r2SCAN+rVV10 run on MgAg₅Cl₁₂ in #12 finished: cell volume per atom = 23.1 Å³/atom
r²SCAN run on Pt2HfIn in P63/mmc finished: absolute value of eQV_zz/h at the indium nucleus = 413 MHz, highest nuclear quadrupole resonance frequency of indium = 68.8 MHz
r²SCAN run on Au₂Y in #139 (remark: metallic, and in good metals electrons carry most of the heat) finished: electronic thermal conductivity κe at 300 K estimated using the Wiedemann-Franz law = 67 W/m-K, B/G ratio = 2.73, longitudinal wave speed cL = 3.54 km/s, transverse sound velocity = 1.75 km/s, average acoustic velocity = 1.97 km/s, Debye temperature = 213 K, minimum lattice thermal conductivity κ_min = 0.52 W/m-K
r²SCAN run on TcRb₂ClF₅ in #107 finished: average on-site plus induced spin moment μs per Tc = 3 μ_B
r²SCAN run on Ga₂Cu₂Ba in #139 finished: bare plasma frequency ωpl = 4.87 eV, RMS Fermi velocity = 6.89 ×10⁵ m/s, resistivity–mean free path product (ρλ) = 15.4 ×10⁻¹⁶ Ω m², smallest principal plasma frequency = 4.05 eV, maximum plasma frequency = 5.23 eV, resistivity × MFP along the best axis = 13.2 ×10⁻¹⁶ Ω m²
r²SCAN run on Al₄ZnCa₃O₁₀ in #29 finished: elastic tensor component C44 = 61.6 GPa, elastic tensor component C55 = 59.1 GPa, elastic tensor component C66 = 50.1 GPa
r²SCAN run on Sc6ZrS8 in Fm-3m finished: unscreened free-electron (Drude) plasma energy = 4.50 eV, lowest volume plasmon energy Ep = 2.40 eV, transparency window width above the plasmon energy = 0.00 eV, −Re(ε)/Im(ε) at a wavelength of 633 nm = 1.4, opaque-surface solar absorptance α_sol = 41 %, T_lum (film thickness 10 nm) = 82 %
r2SCAN+rVV10 run on HfSiTe4 in Cmc21 finished: c-axis hole effective mass = 0.39 mₑ, hole mass along the b-axis = 0.55 mₑ, a-axis hole effective mass = 0.93 mₑ
r²SCAN run on Ta5W4Zn in P4/mmm finished: mean atoms-in-molecules (AIM) charge on Ta = 0.72 e, mean atoms-in-molecules (AIM) charge on W = -0.73 e, mean atoms-in-molecules (AIM) charge on Zn = -0.67 e
r²SCAN run on La3YSn2 in Ibam finished: ρλ product along the least favorable axis = 45.1 ×10⁻¹⁶ Ω m², spin polarization P of the electric current = 50 %
HSE run on PtLiCl₄ in #15 finished: theoretical band-gap energy = 2.05 eV
r2SCAN+U run on CrVO3 in P-1 finished: valence-band hole effective mass at an angle of 12° to a = 6.8 mₑ, hole effective mass at 12° from the normal to the ab plane = 17 mₑ, effective mass of holes at 21° to the ac-plane normal = 47 mₑ